Relaxed structures from a DFT study of an As vacancy near the interface of pseudomorphic In0.5Ga0.5P on GaAs(001)

They can include metastable forms and reference structures, such as a clean host or a free molecule. Learned potentials proposed many of the starting structures, and made any amorphous part.

A periodic cell (As47Ga76In20P48, charge -1), relaxed in r2SCAN:
191
Lattice="11.3359 0 0 0 11.3359 0 0 0 33.8213" pbc="T T T"
Ga 2.835 2.835 0.626
Ga 8.502 2.836 0.629
Ga 2.833 8.504 0.629
Ga 8.502 8.504 0.626
Ga 0 0.002 0.662
Ga 5.668 0.002 0.66
Ga -0.001 5.671 0.659
Ga 5.668 5.669 0.662
As 1.408 1.441 2.062
As 7.073 1.44 2.062
As 4.262 4.229 2.061
As 9.932 4.233 2.061
As 1.405 7.107 2.061
As 7.075 7.108 2.062
As 4.263 9.9 2.062
As 9.931 9.898 2.061
Ga 2.835 0.001 3.461
Ga 8.502 0.001 3.458
Ga 0.003 2.838 3.5
Ga 5.667 2.834 3.502
Ga 2.831 5.666 3.458
Ga 8.503 5.669 3.461
Ga -0.001 8.502 3.502
Ga 5.668 8.503 3.5
As 4.246 1.41 4.899
As 9.918 1.413 4.889
As 1.423 4.261 4.902
As 7.09 4.259 4.894
As 4.243 7.074 4.889
As 9.915 7.077 4.899
As 1.422 9.927 4.894
As 7.09 9.927 4.895
Ga 0.001 0.006 6.315
Ga 5.669 0 6.322
Ga 2.836 2.835 6.325
Ga 8.508 2.835 6.312
Ga 0 5.671 6.329
Ga 5.663 5.667 6.315
Ga 2.833 8.497 6.312
Ga 8.502 8.503 6.318
As 1.415 1.417 7.735
As 7.095 1.419 7.726
As 9.918 4.249 7.735
As 4.257 4.251 7.738
As 1.418 7.093 7.739
As 7.075 7.087 7.724
As 4.252 9.908 7.724
As 9.92 9.929 7.725
Ga 8.486 5.669 9.148
Ga 2.835 11.321 9.147
Ga 8.505 0.003 9.162
Ga 0.002 2.836 9.164
Ga 5.69 2.836 9.153
Ga 2.834 5.668 9.165
Ga 0.002 8.525 9.153
Ga 5.668 8.501 9.159
As 4.286 1.387 10.532
As 9.887 7.121 10.532
As 9.919 1.418 10.58
As 1.417 4.25 10.57
As 7.093 4.25 10.584
As 4.256 7.091 10.576
As 1.416 9.928 10.584
As 7.085 9.918 10.572
Ga 2.879 2.792 11.937
Ga 11.293 5.713 11.933
Ga -0.001 0.017 12.023
Ga 8.517 2.833 12.024
Ga 5.669 5.674 12.008
Ga 2.84 8.505 12.009
Ga 8.493 8.515 12.015
Ga 5.68 11.327 12.01
As 1.458 1.442 13.391
As 7.085 1.418 13.432
As 4.238 4.227 13.368
As 9.942 4.296 13.387
As 1.389 7.074 13.364
As 7.097 7.074 13.43
As 4.242 9.936 13.429
As 9.921 9.924 13.433
Ga 0.452 3.292 14.729
Ga 2.423 5.264 14.715
Ga 5.62 2.827 14.828
Ga 5.602 8.438 14.826
Ga 11.328 8.454 14.827
Ga 2.838 0.044 14.868
Ga 8.581 0.082 14.868
Ga 8.545 5.673 14.867
As 10.127 1.636 16.132
As 4.084 6.929 16.118
As 7.073 4.226 16.224
As 1.401 9.898 16.224
As 7.076 9.903 16.211
As 4.09 1.603 16.305
As 10.099 6.931 16.304
Ga 5.61 0.053 17.597
Ga 11.331 0.061 17.584
Ga 8.563 2.829 17.615
Ga 5.611 5.674 17.576
Ga 2.841 8.445 17.606
Ga 8.555 8.444 17.626
Ga 2.434 3.184 17.73
Ga 0.36 5.258 17.695
P 7.153 1.337 18.904
P 7.126 6.991 18.908
P 4.184 9.989 18.91
P 9.865 10.015 18.902
P 1.447 1.338 18.974
P 9.873 4.311 18.968
P 4.173 4.366 18.962
P 1.502 6.975 18.957
In 5.659 2.826 20.314
In 5.673 8.507 20.326
In 11.328 8.494 20.311
Ga 8.49 11.325 20.349
In 11.296 2.795 20.406
Ga 2.875 5.711 20.419
Ga 8.492 5.666 20.355
Ga 2.83 11.324 20.358
P 4.122 1.424 21.768
P 9.754 1.397 21.817
P 1.549 4.238 21.78
P 7.205 4.227 21.771
P 4.151 7.129 21.82
P 9.78 7.103 21.767
P 1.542 9.887 21.772
P 7.212 9.902 21.776
In 5.665 0 23.178
Ga 2.832 2.833 23.199
Ga 8.482 2.83 23.215
In 5.679 5.661 23.193
In 11.332 5.669 23.172
Ga 2.831 8.511 23.221
Ga 8.502 8.501 23.203
In 0 11.315 23.187
P 1.534 1.412 24.617
P 7.19 1.413 24.633
P 4.132 4.248 24.623
P 9.796 4.253 24.618
P 1.528 7.082 24.623
P 7.208 7.084 24.628
P 4.132 9.928 24.63
P 9.798 9.911 24.631
Ga 2.832 0.005 26.038
In 11.334 2.834 26.037
Ga 2.829 5.665 26.031
Ga 8.505 5.668 26.038
In 5.667 8.501 26.045
Ga 8.499 11.334 26.036
In 5.66 2.834 26.053
In 11.334 8.496 26.052
P 4.129 1.407 27.474
P 9.802 1.407 27.463
P 1.53 4.26 27.465
P 7.201 4.263 27.466
P 4.131 7.073 27.462
P 9.802 7.071 27.474
P 1.532 9.931 27.466
P 7.199 9.929 27.468
In 5.667 0 28.912
In 11.334 0.002 28.909
Ga 2.83 2.836 28.864
Ga 8.502 2.835 28.86
In 0.001 5.665 28.913
In 5.666 5.67 28.909
Ga 2.833 8.502 28.859
Ga 8.5 8.502 28.863
P 1.545 1.444 30.309
P 7.216 1.444 30.307
P 4.118 4.228 30.308
P 9.786 4.225 30.309
P 1.549 7.112 30.307
P 7.214 7.111 30.308
P 4.118 9.893 30.308
P 9.787 9.896 30.307
Ga 2.833 0.001 31.703
Ga 8.502 0.002 31.704
In 5.668 2.837 31.747
Ga 2.834 5.671 31.704
Ga 8.501 5.669 31.703
In 0 8.505 31.747
In 5.667 8.504 31.75
In 11.335 2.835 31.751
P 4.19 1.329 33.15
P 9.857 1.329 33.155
P 1.478 4.343 33.152
P 7.146 4.343 33.153
P 4.19 6.997 33.154
P 9.857 6.997 33.15
P 1.478 10.011 33.153
P 7.146 10.011 33.152

A periodic cell (As47Ga76In20P48, charge -1), relaxed in r2SCAN:
191
Lattice="11.3359 0 0 0 11.3359 0 0 0 33.8213" pbc="T T T"
Ga 2.833 2.836 0.633
Ga 8.502 2.835 0.633
Ga 2.834 8.503 0.633
Ga 8.501 8.504 0.633
Ga -0.001 0.002 0.665
Ga 5.668 0.001 0.665
Ga -0.001 5.669 0.665
Ga 5.666 5.67 0.666
As 1.405 1.441 2.072
As 7.073 1.44 2.071
As 4.259 4.233 2.073
As 9.932 4.231 2.074
As 1.404 7.109 2.071
As 7.072 7.109 2.071
As 4.262 9.899 2.071
As 9.928 9.901 2.071
Ga 2.835 0.003 3.475
Ga 8.501 0.004 3.478
Ga 0.004 2.838 3.521
Ga 5.669 2.837 3.514
Ga 2.83 5.673 3.479
Ga 8.501 5.671 3.475
Ga 5.668 8.506 3.519
Ga 11.335 8.506 3.514
As 4.248 1.413 4.915
As 9.914 1.413 4.918
As 1.422 4.265 4.927
As 7.089 4.263 4.914
As 4.245 7.082 4.918
As 9.912 7.083 4.914
As 1.421 9.931 4.913
As 7.089 9.931 4.921
Ga 0.003 0.004 6.346
Ga 2.847 2.841 6.348
Ga 8.503 2.842 6.343
Ga 5.667 5.67 6.346
Ga 2.831 8.508 6.343
Ga 8.503 8.506 6.347
Ga 5.668 0.008 6.351
Ga 11.324 5.675 6.353
As 1.414 1.434 7.755
As 7.088 1.429 7.765
As 4.273 4.247 7.777
As 9.899 4.265 7.774
As 1.418 7.088 7.76
As 7.081 7.087 7.762
As 4.244 9.929 7.764
As 9.926 9.919 7.765
Ga 2.831 0.025 9.19
Ga 8.511 0.014 9.186
Ga 5.704 2.847 9.229
Ga 0.005 2.857 9.185
Ga 2.83 5.659 9.187
Ga 8.469 5.67 9.225
Ga 0.003 8.497 9.197
Ga 5.66 8.502 9.181
As 4.246 1.451 10.613
As 9.922 1.451 10.597
As 1.416 4.256 10.614
As 4.251 7.072 10.593
As 9.924 7.068 10.613
As 1.415 9.937 10.596
As 7.084 9.923 10.578
As 7.089 4.256 10.707
Ga 5.681 0.021 11.995
Ga 11.333 0.038 12.012
Ga 2.838 8.499 11.996
Ga 8.49 8.494 12
Ga 2.84 2.865 12.076
Ga 8.608 2.869 12.131
Ga 5.57 5.649 12.117
Ga 11.331 5.651 12.072
As 1.443 1.401 13.45
As 7.067 1.457 13.42
As 7.113 7.04 13.421
As 1.405 7.122 13.415
As 4.29 9.892 13.378
As 9.87 9.979 13.379
As 10.132 4.18 13.631
As 4.044 4.351 13.614
Ga 11.298 8.564 14.744
Ga 8.478 0.034 14.84
Ga 5.605 2.878 14.798
Ga 8.56 5.629 14.844
Ga 5.691 8.48 14.794
Ga 2.869 11.28 14.795
Ga 2.421 5.761 15.245
Ga 0.423 2.775 15.272
As 4.236 1.417 16.19
As 9.94 1.414 16.233
As 7.072 4.226 16.222
As 4.251 7.14 16.223
As 9.958 7.13 16.186
As 1.403 9.895 16.217
As 7.074 9.899 16.217
Ga 0.42 5.757 17.203
Ga 2.431 2.728 17.281
Ga 5.677 0.028 17.618
Ga 8.561 2.864 17.638
Ga 5.598 5.635 17.589
Ga 8.489 8.467 17.646
Ga 11.279 11.274 17.634
Ga 2.886 8.558 17.665
P 4 4.253 18.733
P 10.048 4.413 18.728
P 1.418 1.277 18.922
P 7.153 1.366 18.92
P 1.517 7.038 18.907
P 7.121 6.956 18.906
P 4.23 10.041 18.96
P 9.819 9.959 18.957
In 5.564 2.858 20.217
Ga 8.587 5.639 20.242
In 11.317 2.861 20.271
Ga 2.838 5.635 20.291
In 5.682 8.48 20.334
In 11.329 8.472 20.328
Ga 2.831 0.012 20.361
Ga 8.482 0.008 20.362
P 7.213 4.223 21.646
P 9.793 1.445 21.739
P 1.542 4.229 21.738
P 4.118 7.066 21.735
P 9.785 7.069 21.749
P 4.115 1.449 21.756
P 1.546 9.89 21.753
P 7.211 9.898 21.77
In 0.001 0.004 23.145
Ga 8.47 2.832 23.137
In 5.702 5.651 23.113
In 5.657 0.003 23.155
Ga 2.827 2.844 23.18
In 0.002 5.649 23.154
Ga 2.834 8.479 23.171
Ga 8.506 8.488 23.179
P 1.532 1.417 24.596
P 7.197 1.417 24.589
P 9.779 4.239 24.578
P 4.15 4.257 24.582
P 1.532 7.073 24.597
P 7.201 7.073 24.59
P 4.126 9.91 24.59
P 9.806 9.917 24.589
In 5.665 2.832 26.02
In 11.321 2.831 26.012
Ga 2.843 5.664 26.004
Ga 8.5 5.66 26.007
In 0.001 8.499 26.02
In 5.666 8.495 26.015
Ga 2.829 11.33 26.008
Ga 8.5 11.334 26.002
P 4.132 1.401 27.442
P 9.797 1.402 27.444
P 1.531 4.257 27.433
P 7.199 4.258 27.446
P 4.134 7.072 27.446
P 9.8 7.069 27.441
P 1.532 9.927 27.447
P 7.2 9.926 27.438
Ga 2.829 2.831 28.84
Ga 8.499 2.831 28.846
Ga 2.834 8.5 28.846
Ga 8.501 8.499 28.842
In 0.002 5.665 28.889
In 5.667 5.666 28.895
In 5.668 11.333 28.891
In 11.333 11.334 28.894
P 1.546 1.441 30.295
P 7.213 1.44 30.296
P 4.116 4.223 30.293
P 9.788 4.225 30.294
P 1.546 7.109 30.295
P 7.215 7.11 30.296
P 4.119 9.893 30.296
P 9.785 9.891 30.295
Ga 2.833 0 31.698
Ga 8.501 -0.001 31.698
In -0.001 2.834 31.742
In 5.666 2.834 31.742
Ga 2.833 5.667 31.697
Ga 8.502 5.668 31.697
In -0.001 8.501 31.742
In 5.668 8.502 31.743
P 4.188 1.328 33.152
P 9.857 1.328 33.151
P 1.477 4.341 33.151
P 7.145 4.341 33.151
P 4.189 6.995 33.15
P 9.857 6.996 33.152
P 1.477 10.009 33.151
P 7.145 10.009 33.151

A periodic cell (As47Ga76In20P48, net moment 1 μB), relaxed in r2SCAN:
191
Lattice="11.3359 0 0 0 11.3359 0 0 0 33.8213" pbc="T T T"
Ga 2.83 2.838 0.627
Ga 8.499 2.838 0.627
Ga 2.831 8.506 0.627
Ga 8.499 8.506 0.627
Ga 5.665 0.004 0.66
Ga 11.333 0.005 0.661
Ga 5.664 5.673 0.66
Ga 11.333 5.672 0.66
As 1.399 1.45 2.067
As 7.068 1.447 2.064
As 4.255 4.239 2.065
As 9.924 4.239 2.065
As 1.4 7.115 2.064
As 7.067 7.116 2.065
As 4.257 9.907 2.065
As 9.924 9.907 2.065
Ga 2.831 0.014 3.461
Ga 8.498 0.014 3.462
Ga 5.664 2.847 3.5
Ga 11.331 2.852 3.506
Ga 2.83 5.682 3.462
Ga 8.498 5.683 3.461
Ga 5.665 8.517 3.504
Ga 11.333 8.516 3.5
As 4.241 1.428 4.902
As 9.906 1.429 4.904
As 1.414 4.283 4.908
As 7.082 4.277 4.899
As 4.239 7.097 4.903
As 9.908 7.098 4.901
As 1.415 9.945 4.9
As 7.084 9.947 4.905
Ga 5.665 0.026 6.327
Ga 11.333 0.023 6.321
Ga 2.829 2.856 6.319
Ga 8.493 2.858 6.321
Ga 5.663 5.689 6.32
Ga 11.331 5.702 6.33
Ga 2.828 8.527 6.32
Ga 8.501 8.528 6.321
As 1.411 1.441 7.74
As 4.242 4.277 7.739
As 9.914 4.276 7.737
As 7.079 7.112 7.735
As 4.242 9.947 7.742
As 9.914 9.951 7.744
As 7.075 1.45 7.751
As 1.403 7.134 7.754
Ga 5.667 8.534 9.149
Ga 2.829 0.031 9.169
Ga 8.504 0.037 9.166
Ga 5.651 2.867 9.169
Ga 11.328 2.858 9.155
Ga 2.819 5.697 9.15
Ga 8.502 5.701 9.153
Ga 11.335 8.566 9.187
As 4.23 1.456 10.596
As 9.922 1.455 10.591
As 1.408 4.274 10.569
As 7.09 4.276 10.574
As 4.236 7.123 10.561
As 9.918 7.123 10.573
As 1.395 10.009 10.631
As 7.077 9.952 10.569
Ga 5.662 0.032 11.99
Ga 2.771 2.84 12.023
Ga 8.511 2.865 12.013
Ga 5.677 5.717 11.957
Ga 11.302 5.662 11.978
Ga 8.506 8.549 11.984
Ga 2.838 8.559 11.979
Ga 0.014 0.141 12.105
As 7.094 1.427 13.406
As 4.279 4.237 13.375
As 9.909 4.29 13.436
As 1.387 7.107 13.382
As 7.065 7.133 13.382
As 4.217 9.986 13.412
As 9.925 9.959 13.41
As 1.352 1.628 13.61
Ga 3.085 5.911 14.608
Ga 8.53 0.039 14.845
Ga 5.684 2.826 14.833
Ga 8.472 5.715 14.797
Ga 11.316 8.522 14.825
Ga 5.68 8.573 14.781
Ga 2.801 0.072 14.851
Ga 0.017 3.257 15.214
As 9.958 1.471 16.243
As 7.105 4.223 16.223
As 9.965 7.041 16.209
As 1.408 9.906 16.227
As 7.109 9.906 16.229
As 4.245 1.463 16.251
As 4.317 7.139 16.256
Ga 0.057 5.256 17.274
Ga 11.333 0.002 17.635
Ga 2.761 2.933 17.611
Ga 5.699 5.625 17.633
Ga 5.647 11.308 17.631
Ga 8.482 2.769 17.685
Ga 2.78 8.454 17.659
Ga 8.537 8.459 17.652
P 1.429 6.805 18.772
P 1.491 1.325 18.93
P 4.218 4.318 18.947
P 9.884 4.271 18.895
P 7.158 6.98 18.939
P 4.177 9.952 18.933
P 9.879 9.966 18.939
P 7.12 1.278 18.964
Ga 2.822 5.642 20.332
Ga 8.536 5.632 20.346
In 0.025 8.371 20.254
In -0.001 2.79 20.352
In 5.663 2.796 20.367
In 5.665 8.469 20.356
Ga 2.826 11.298 20.366
Ga 8.508 11.288 20.384
P 1.534 9.819 21.725
P 4.11 1.391 21.78
P 9.791 1.39 21.782
P 1.55 4.207 21.764
P 7.239 4.204 21.762
P 4.106 7.06 21.762
P 9.804 7.059 21.761
P 7.213 9.868 21.784
Ga 2.826 2.804 23.203
Ga 8.509 2.802 23.209
In 0.008 5.631 23.181
In 5.67 5.631 23.162
Ga 2.83 8.466 23.195
Ga 8.51 8.463 23.199
In 0.007 11.268 23.155
In 5.666 11.306 23.189
P 1.526 1.372 24.598
P 7.201 1.391 24.617
P 4.135 4.221 24.608
P 9.805 4.222 24.618
P 1.534 7.057 24.616
P 7.2 7.051 24.604
P 4.126 9.887 24.611
P 9.802 9.884 24.613
In 0.003 2.797 26.037
In 5.667 2.811 26.045
Ga 2.837 5.642 26.027
Ga 8.501 5.642 26.028
In 0.002 8.474 26.046
In 5.669 8.474 26.036
Ga 2.831 11.31 26.027
Ga 8.504 11.309 26.028
P 4.129 1.384 27.456
P 9.799 1.383 27.459
P 1.533 4.237 27.452
P 7.199 4.243 27.459
P 4.133 7.052 27.457
P 9.797 7.051 27.459
P 1.531 9.911 27.459
P 7.198 9.908 27.454
Ga 2.833 2.817 28.856
Ga 8.501 2.818 28.857
In 0.001 5.648 28.902
In 5.668 5.653 28.909
Ga 2.834 8.486 28.856
Ga 8.5 8.486 28.857
In 0 11.32 28.909
In 5.667 11.319 28.904
P 1.544 1.433 30.303
P 7.211 1.432 30.302
P 4.115 4.214 30.303
P 9.784 4.214 30.303
P 1.543 7.099 30.3
P 7.212 7.101 30.304
P 4.116 9.883 30.303
P 9.783 9.882 30.304
In -0.001 2.829 31.746
In 5.667 2.828 31.746
Ga 2.832 5.662 31.7
Ga 8.501 5.662 31.701
In -0.001 8.496 31.745
In 5.667 8.497 31.746
Ga 2.832 11.33 31.701
Ga 8.499 11.331 31.701
P 4.184 1.327 33.153
P 9.853 1.327 33.152
P 1.473 4.341 33.152
P 7.141 4.341 33.152
P 4.184 6.995 33.151
P 9.853 6.995 33.152
P 1.473 10.009 33.152
P 7.141 10.009 33.152

A periodic cell (As47Ga76In20P48, charge +1), relaxed in r2SCAN:
191
Lattice="11.3359 0 0 0 11.3359 0 0 0 33.8213" pbc="T T T"
Ga 2.831 2.838 0.626
Ga 8.499 2.837 0.626
Ga 2.831 8.505 0.626
Ga 8.499 8.506 0.626
Ga 5.665 0.003 0.659
Ga 11.333 0.003 0.659
Ga 5.664 5.67 0.66
Ga 11.334 5.671 0.659
As 1.399 1.444 2.063
As 7.067 1.443 2.063
As 4.253 4.235 2.066
As 9.924 4.235 2.063
As 1.399 7.111 2.064
As 7.066 7.112 2.063
As 4.256 9.902 2.063
As 9.922 9.903 2.064
Ga 2.824 0.004 3.454
Ga 8.49 0.003 3.458
Ga 5.657 2.837 3.497
Ga 11.325 2.837 3.498
Ga 2.821 5.672 3.46
Ga 8.491 5.671 3.453
Ga 5.657 8.505 3.498
Ga 11.324 8.505 3.497
As 4.231 1.413 4.898
As 9.899 1.416 4.899
As 1.402 4.264 4.905
As 7.076 4.265 4.895
As 4.231 7.084 4.9
As 9.897 7.083 4.897
As 1.408 9.933 4.895
As 7.073 9.932 4.901
Ga 5.646 0.003 6.317
Ga 11.319 0.004 6.31
Ga 2.817 2.836 6.311
Ga 8.482 2.839 6.309
Ga 5.651 5.671 6.311
Ga 11.308 5.674 6.319
Ga 2.815 8.51 6.31
Ga 8.482 8.502 6.311
As 1.395 1.42 7.736
As 7.061 1.427 7.734
As 4.233 4.254 7.732
As 9.881 4.261 7.744
As 1.394 7.094 7.733
As 7.058 7.09 7.738
As 4.226 9.924 7.743
As 9.9 9.922 7.73
Ga 8.474 0 9.136
Ga 5.642 2.837 9.149
Ga 11.313 2.846 9.135
Ga 2.814 5.675 9.141
Ga 11.308 8.505 9.144
Ga 2.806 0.005 9.16
Ga 8.453 5.67 9.17
Ga 5.638 8.501 9.151
As 4.224 1.433 10.58
As 9.891 1.433 10.55
As 1.397 4.255 10.558
As 7.006 4.267 10.609
As 4.22 7.085 10.581
As 9.891 7.091 10.568
As 1.394 9.905 10.582
As 7.055 9.922 10.562
Ga 11.291 11.334 11.949
Ga 5.641 0.004 11.973
Ga 8.451 2.828 11.957
Ga 2.837 2.887 11.991
Ga 0.012 5.699 11.96
Ga 2.81 8.48 12.012
Ga 8.463 8.501 11.973
Ga 5.557 5.664 12.064
As 1.445 1.397 13.375
As 7.045 1.43 13.398
As 9.875 4.306 13.361
As 1.396 7.057 13.448
As 7.06 7.072 13.402
As 4.228 9.926 13.401
As 9.87 9.949 13.376
As 4.069 4.314 13.556
Ga 11.09 2.619 14.546
Ga 11.293 8.525 14.746
Ga 5.633 2.888 14.772
Ga 5.62 8.471 14.79
Ga 8.445 11.326 14.813
Ga 8.482 5.694 14.853
Ga 2.807 11.299 14.852
Ga 2.468 5.583 15.177
As 4.278 1.423 16.193
As 9.913 1.408 16.244
As 7.077 4.225 16.22
As 4.208 7.065 16.227
As 9.977 7.094 16.203
As 1.408 9.854 16.224
As 7.066 9.861 16.218
Ga 0.324 5.63 17.315
Ga 5.686 5.686 17.597
Ga 0.036 11.304 17.605
Ga 5.713 11.329 17.642
Ga 8.544 2.879 17.66
Ga 2.89 8.509 17.685
Ga 8.54 8.486 17.654
Ga 3.062 2.655 17.863
P 10.034 4.381 18.783
P 7.187 1.348 18.934
P 1.521 6.984 18.909
P 7.172 6.996 18.929
P 9.887 10.004 18.938
P 1.474 1.325 18.96
P 4.227 4.354 18.961
P 4.236 10.018 18.961
In 0.006 2.878 20.348
Ga 8.611 5.669 20.294
In 0.028 8.478 20.331
Ga 8.533 0.005 20.384
In 5.724 2.823 20.387
Ga 2.84 5.68 20.401
In 5.709 8.496 20.369
Ga 2.878 11.325 20.413
P 7.299 4.258 21.734
P 4.152 1.436 21.793
P 9.825 1.441 21.768
P 1.571 4.236 21.788
P 4.154 7.096 21.782
P 9.825 7.091 21.764
P 1.569 9.888 21.769
P 7.248 9.91 21.782
In 0.03 0 23.186
Ga 2.861 2.84 23.228
Ga 8.536 2.838 23.208
In 0.026 5.67 23.202
In 5.724 5.663 23.173
Ga 2.864 8.499 23.22
Ga 8.534 8.499 23.209
In 5.699 11.331 23.207
P 1.558 1.417 24.618
P 7.231 1.427 24.615
P 4.175 4.257 24.609
P 9.825 4.252 24.621
P 1.559 7.09 24.622
P 7.233 7.088 24.615
P 4.156 9.918 24.622
P 9.829 9.92 24.612
Ga 2.854 0.001 26.043
Ga 8.526 0.002 26.035
Ga 2.865 5.671 26.035
Ga 8.524 5.669 26.043
In 0.021 2.832 26.055
In 5.692 2.835 26.056
In 0.021 8.505 26.056
In 5.691 8.498 26.053
P 4.152 1.408 27.462
P 9.819 1.406 27.463
P 1.557 4.267 27.455
P 7.22 4.268 27.464
P 4.154 7.075 27.463
P 9.82 7.076 27.463
P 1.551 9.936 27.464
P 7.221 9.935 27.457
In 0.013 0.001 28.918
In 5.683 -0.001 28.914
Ga 2.848 2.836 28.863
Ga 8.516 2.836 28.864
In 0.017 5.667 28.912
In 5.682 5.668 28.918
Ga 2.848 8.504 28.864
Ga 8.515 8.505 28.863
P 1.558 1.449 30.305
P 7.225 1.447 30.305
P 4.128 4.228 30.307
P 9.799 4.229 30.304
P 1.558 7.115 30.304
P 7.226 7.117 30.305
P 4.13 9.897 30.306
P 9.796 9.896 30.306
Ga 2.839 0.003 31.704
Ga 8.506 0.003 31.704
Ga 2.839 5.67 31.704
Ga 8.508 5.671 31.703
In 0.005 8.502 31.75
In 0.005 2.835 31.75
In 5.673 2.834 31.75
In 5.673 8.503 31.751
P 4.19 1.332 33.154
P 9.858 1.331 33.153
P 1.479 4.346 33.152
P 7.147 4.346 33.152
P 4.19 6.999 33.153
P 9.858 6.999 33.153
P 1.479 10.013 33.152
P 7.147 10.014 33.152

A periodic cell (As47Ga76In20P48, charge +1), relaxed in r2SCAN:
191
Lattice="11.3359 0 0 0 11.3359 0 0 0 33.8213" pbc="T T T"
Ga 2.833 2.835 0.626
Ga 8.502 2.835 0.628
Ga 2.833 8.502 0.628
Ga 8.501 8.503 0.627
Ga -0.001 0.002 0.662
Ga 5.668 0.001 0.66
Ga -0.001 5.669 0.66
Ga 5.666 5.669 0.662
As 1.406 1.442 2.063
As 7.073 1.439 2.062
As 4.26 4.23 2.063
As 9.931 4.232 2.063
As 1.404 7.106 2.063
As 7.073 7.109 2.062
As 4.262 9.899 2.062
As 9.928 9.899 2.062
Ga 2.834 0.002 3.454
Ga 8.501 0.002 3.456
Ga 0.002 2.839 3.499
Ga 5.668 2.835 3.496
Ga 2.831 5.667 3.457
Ga 8.501 5.671 3.454
Ga 5.668 8.504 3.498
Ga 11.335 8.504 3.496
As 4.247 1.41 4.895
As 9.916 1.414 4.893
As 1.421 4.262 4.908
As 7.089 4.261 4.892
As 4.243 7.077 4.893
As 9.912 7.081 4.895
As 1.421 9.929 4.893
As 7.089 9.929 4.898
Ga 0.002 0.006 6.307
Ga 5.668 0.003 6.314
Ga 2.84 2.832 6.315
Ga 8.504 2.839 6.304
Ga 5.665 5.668 6.307
Ga 11.33 5.678 6.319
Ga 2.831 8.502 6.304
Ga 8.502 8.505 6.311
As 1.419 1.414 7.734
As 7.091 1.424 7.727
As 4.26 4.25 7.736
As 9.911 4.256 7.735
As 1.413 7.099 7.736
As 7.077 7.087 7.726
As 4.248 9.914 7.726
As 9.922 9.928 7.727
Ga 8.506 0.008 9.142
Ga 0.007 2.845 9.137
Ga 5.687 2.838 9.15
Ga 2.826 5.665 9.137
Ga 8.484 5.672 9.147
Ga 0 8.526 9.15
Ga 5.664 8.502 9.14
Ga 2.834 11.323 9.147
As 4.269 1.405 10.546
As 9.902 7.108 10.544
As 9.928 1.432 10.559
As 1.416 4.253 10.564
As 7.087 4.253 10.6
As 4.244 7.083 10.557
As 1.415 9.928 10.6
As 7.084 9.921 10.556
Ga 2.857 2.813 11.945
Ga 11.31 5.695 11.94
Ga 0.001 0.047 12
Ga 8.541 2.838 12.002
Ga 5.635 5.675 11.992
Ga 2.837 8.477 11.993
Ga 8.493 8.515 11.976
Ga 5.677 11.331 11.973
As 7.102 1.417 13.391
As 1.437 1.478 13.424
As 4.195 4.245 13.408
As 9.973 4.28 13.418
As 1.402 7.035 13.402
As 7.077 7.079 13.389
As 4.244 9.92 13.391
As 9.918 9.945 13.389
Ga 8.568 0.07 14.828
Ga 5.679 2.858 14.754
Ga 8.488 5.649 14.792
Ga 5.608 8.446 14.788
Ga 0.019 8.518 14.751
Ga 2.81 11.327 14.795
Ga 0.341 3.188 14.876
Ga 2.509 5.357 14.875
As 4.125 6.971 16.149
As 4.287 1.413 16.171
As 10.078 1.588 16.159
As 7.074 4.229 16.212
As 9.899 7.137 16.167
As 1.404 9.898 16.212
As 7.075 9.901 16.176
Ga 11.321 0.025 17.567
Ga 8.526 2.816 17.6
Ga 5.645 5.681 17.565
Ga 2.851 8.48 17.599
Ga 5.691 11.307 17.619
Ga 8.471 8.527 17.651
Ga 3.042 2.632 17.824
Ga 11.148 5.862 17.766
P 1.456 1.322 18.95
P 7.158 1.332 18.917
P 4.186 4.346 18.934
P 9.857 4.314 18.944
P 1.491 6.986 18.929
P 7.121 6.998 18.919
P 4.194 9.983 18.922
P 9.864 10.02 18.915
In 11.319 8.516 20.349
In 0.009 2.841 20.386
In 5.686 2.812 20.358
Ga 2.816 5.645 20.41
Ga 8.479 5.686 20.379
In 5.667 8.498 20.36
Ga 2.855 11.31 20.386
Ga 8.502 11.334 20.373
P 4.126 1.422 21.778
P 9.787 1.426 21.778
P 1.543 4.231 21.809
P 7.212 4.239 21.775
P 4.116 7.091 21.775
P 9.784 7.101 21.772
P 1.546 9.895 21.775
P 7.216 9.905 21.775
Ga 2.841 2.821 23.231
Ga 8.501 2.829 23.218
In 5.663 5.666 23.202
In 11.324 5.675 23.208
Ga 2.833 8.492 23.221
Ga 8.498 8.505 23.218
In 5.673 11.328 23.203
In 11.333 11.331 23.198
P 1.534 1.409 24.622
P 7.202 1.417 24.622
P 4.136 4.243 24.626
P 9.795 4.248 24.622
P 1.53 7.086 24.625
P 7.201 7.085 24.618
P 4.132 9.912 24.619
P 9.8 9.914 24.622
Ga 2.832 5.664 26.045
Ga 8.497 5.667 26.046
Ga 2.834 11.329 26.047
Ga 8.502 11.335 26.044
In 5.67 2.83 26.065
In 11.334 2.831 26.056
In 5.667 8.499 26.059
In 11.334 8.502 26.064
P 4.133 1.4 27.465
P 9.801 1.403 27.464
P 1.532 4.261 27.463
P 7.201 4.263 27.467
P 4.132 7.069 27.464
P 9.799 7.07 27.465
P 1.533 9.93 27.468
P 7.201 9.931 27.463
In -0.001 0 28.921
Ga 2.833 2.832 28.867
Ga 8.502 2.833 28.868
In 5.666 5.667 28.922
In 11.334 5.666 28.92
Ga 2.833 8.499 28.869
Ga 8.5 8.501 28.867
In 5.668 11.334 28.921
P 1.547 1.443 30.308
P 7.216 1.443 30.307
P 4.118 4.223 30.307
P 9.787 4.224 30.308
P 1.547 7.111 30.307
P 7.215 7.112 30.307
P 4.119 9.891 30.308
P 9.786 9.892 30.307
Ga 2.833 -0.001 31.707
Ga 8.501 0 31.707
Ga 2.833 5.667 31.707
Ga 8.501 5.668 31.707
In 0 2.834 31.754
In 5.668 2.834 31.753
In -0.001 8.502 31.753
In 5.667 8.502 31.754
P 4.189 1.327 33.153
P 9.857 1.327 33.153
P 1.478 4.342 33.153
P 7.145 4.342 33.154
P 4.188 6.995 33.153
P 9.856 6.996 33.153
P 1.477 10.01 33.154
P 7.146 10.01 33.152
